Calculated properties

Compound, System, Method, Remark, Result
gaseous GaBr3(py), name: tribromo(pyridine)gallium, ωB97M-V//ωB97X-D3(BJ), -, C 2p weight in the excess-electron MO of the relaxed anion 74 %; N 2p weight in the excess-electron MO of the relaxed anion 23 %; r.m.s. radius of the attached electron's orbital in the geometry-optimised anion 2.0 Å
gaseous Ir(thd)(CO)2, "name: dicarbonyl(2,2,6,6-tetramethyl-3,5-heptanedionato)iridium", ωB97M-V//ωB97X-D3(BJ), -, C 2p weight in the excess-electron MO of the relaxed anion 70 %; O 2p weight in the excess-electron MO of the relaxed anion 22 %; r.m.s. radius of the attached electron's orbital in the geometry-optimised anion 2.1 Å
gaseous ZnMe(hfac), name: (hexafluoroacetylacetonato)(methyl)zinc, ωB97M-V//ωB97X-D3(BJ), -, C 2p weight in the excess-electron MO of the relaxed anion 62 %; O 2p weight in the excess-electron MO of the relaxed anion 29 %; F 2p weight in the excess-electron MO of the relaxed anion 5 %; fraction of the relaxed anion's excess-electron orbital outside the occupied free-atom shells 4 %; r.m.s. radius of the attached electron's orbital in the geometry-optimised anion 2.0 Å
gaseous ScCl3(CO), name: carbonyltrichloroscandium, ωB97M-V//ωB97X-D3(BJ), -, C 2p weight in the excess-electron MO of the relaxed anion 36 %; Sc 3d weight in the excess-electron MO of the relaxed anion 25 %; O 2p weight in the excess-electron MO of the relaxed anion 18 %; Cl 3p weight in the excess-electron MO of the relaxed anion 6 %; fraction of the relaxed anion's excess-electron orbital outside the occupied free-atom shells 14 %; r.m.s. radius of the attached electron's orbital in the geometry-optimised anion 1.8 Å
gaseous c-C4F7, name: heptafluorocyclobutyl radical, ωB97M-V//ωB97X-D3(BJ), -, C 2p weight in the excess-electron MO of the relaxed anion 63 %; F 2p weight in the excess-electron MO of the relaxed anion 29 %; fraction of the relaxed anion's excess-electron orbital outside the occupied free-atom shells 6 %; r.m.s. radius of the attached electron's orbital in the geometry-optimised anion 1.6 Å
gaseous C6H5I, name: iodobenzene, ωB97M-V//ωB97X-D3(BJ), -, C 2p weight in the excess-electron MO of the relaxed anion 41 %; I 5p weight in the excess-electron MO of the relaxed anion 40 %; C 2s weight in the excess-electron MO of the relaxed anion 12 %; r.m.s. radius of the attached electron's orbital in the geometry-optimised anion 2.1 Å
gaseous AlCl2(hfac), name: dichloro(hexafluoroacetylacetonato)aluminium, ωB97M-V//ωB97X-D3(BJ), -, C 2p weight in the excess-electron MO of the relaxed anion 65 %; O 2p weight in the excess-electron MO of the relaxed anion 25 %; F 2p weight in the excess-electron MO of the relaxed anion 5 %; fraction of the relaxed anion's excess-electron orbital outside the occupied free-atom shells 4 %; r.m.s. radius of the attached electron's orbital in the geometry-optimised anion 1.9 Å
gaseous Rh(hfac)(cod), "name: (1,5-cyclooctadiene)(hexafluoroacetylacetonato)rhodium", ωB97M-V//ωB97X-D3(BJ), -, C 2p weight in the excess-electron MO of the relaxed anion 60 %; O 2p weight in the excess-electron MO of the relaxed anion 30 %; F 2p weight in the excess-electron MO of the relaxed anion 4 %; fraction of the relaxed anion's excess-electron orbital outside the occupied free-atom shells 4 %; r.m.s. radius of the attached electron's orbital in the geometry-optimised anion 2.0 Å
gaseous InH3(CO), name: carbonyltrihydridoindium, ωB97M-V//ωB97X-D3(BJ), -, C 2p weight in the excess-electron MO of the relaxed anion 52 %; O 2p weight in the excess-electron MO of the relaxed anion 23 %; H 1s weight in the excess-electron MO of the relaxed anion 6 %; In 5p weight in the excess-electron MO of the relaxed anion 6 %; fraction of the relaxed anion's excess-electron orbital outside the occupied free-atom shells 8 %; r.m.s. radius of the attached electron's orbital in the geometry-optimised anion 1.9 Å
gaseous SiF3(acac), name: (acetylacetonato)trifluorosilane, ωB97M-V//ωB97X-D3(BJ), -, C 2p weight in the excess-electron MO of the relaxed anion 67 %; O 2p weight in the excess-electron MO of the relaxed anion 19 %; H 1s weight in the excess-electron MO of the relaxed anion 9 %; fraction of the relaxed anion's excess-electron orbital outside the occupied free-atom shells 4 %; r.m.s. radius of the attached electron's orbital in the geometry-optimised anion 2.0 Å
gaseous ZnCl2(py), name: dichloro(pyridine)zinc, ωB97M-V//ωB97X-D3(BJ), -, C 2p weight in the excess-electron MO of the relaxed anion 71 %; N 2p weight in the excess-electron MO of the relaxed anion 24 %; fraction of the relaxed anion's excess-electron orbital outside the occupied free-atom shells 5 %; r.m.s. radius of the attached electron's orbital in the geometry-optimised anion 2.0 Å
gaseous SiMe3(O2CH), name: (formato)trimethylsilane, ωB97M-V//ωB97X-D3(BJ), the ion is at best metastable, C 2p weight in the excess-electron MO of the relaxed anion 52 %; O 2p weight in the excess-electron MO of the relaxed anion 31 %; C 2s weight in the excess-electron MO of the relaxed anion 7 %; H 1s weight in the excess-electron MO of the relaxed anion 4 %; r.m.s. radius of the attached electron's orbital in the geometry-optimised anion 1.6 Å
gaseous ScCl3(C2H4), name: trichloro(ethylene)scandium, ωB97M-V//ωB97X-D3(BJ), -, C 2p weight in the excess-electron MO of the relaxed anion 58 %; Sc 3d weight in the excess-electron MO of the relaxed anion 21 %; Cl 3p weight in the excess-electron MO of the relaxed anion 6 %; fraction of the relaxed anion's excess-electron orbital outside the occupied free-atom shells 12 %; r.m.s. radius of the attached electron's orbital in the geometry-optimised anion 1.8 Å